Calculated properties

We ran r2SCAN+rVV10 on the ligand transfer O* + Hacac → O-H* + acac*, which hands acac to a top In atom (originally bonded to 5 O) on clean In2O3(111) surface of the bixbyite phase (A = 1.78 nm² per surface cell) and found that its Bader charge of the reacting In atom in the activated complex is 1.93 e and its Bader charge of the reacting H atom in the activated complex is 0.65 e.
We ran r2SCAN+rVV10 on the reaction O-InMe2* + O3 → O-InMe(OOOMe)* (oxidant's insertion; following O-H* + InMe3 → O-InMe2* + CH4; the grafted In is bonded to one O and one OH of the surface) on SiO2(101) surface (α-cristobalite) bearing 4.9 OH/nm² as single silanols (lateral cell area of 1.63 nm²) and found that its net charge of the reacting In atom from Bader analysis of the transition state is 1.61 e and its net charge of the reacting C atom from Bader analysis of the transition state is -0.13 e.
We ran r2SCAN+rVV10 on the reaction Zn(C2H5)2(g) → ZnC2H5* + C2H5* (dissociative adsorption; ZnC2H5 goes to the P atom and C2H5 to the In atom) at two bonded surface atoms (bare In and bare P) on clean InP(111)A-2×2 (1.80 nm² cell) and found that its net charge of the reacting In atom from Bader analysis of the transition state is 0.93 e, its net charge of the reacting P atom from Bader analysis of the transition state is -0.87 e, its net charge of the reacting Zn atom from Bader analysis of the transition state is 0.80 e and its net charge of the reacting C atom from Bader analysis of the transition state is -0.34 e.
We ran r2SCAN+rVV10 on the reaction NH2* + H* → NH3(g) (recombinative desorption) at an adatom and the nearest rest atom (N-H and In-NH2) on 2×2-reconstructed InN(0001) with N adatoms and H termination outside the reaction site (lateral cell area of 1.30 nm²) and found that its net charge of the reacting In atom from Bader analysis of the transition state is 1.56 e and its net charge of the reacting H atom from Bader analysis of the transition state is 0.47 e.
We ran r2SCAN+rVV10 on the etch step *OH + *OH → *O + H2O(g) (H2O forming from OH and a neighbouring OH; once the site has reacted with 2 HF) on amorphous InGaZnO4 at zero adsorbate coverage (A = 1.16 nm² per surface cell) (remark: one patch of a glass that a learned potential made; the saddle covers only a later part of the step) and found that its Bader charge of the reacting In atom in the activated complex is 1.92 e, its Bader charge of the reacting Ga atom in the activated complex is 1.91 e and its Bader charge of the reacting H atom in the activated complex is 0.64 e.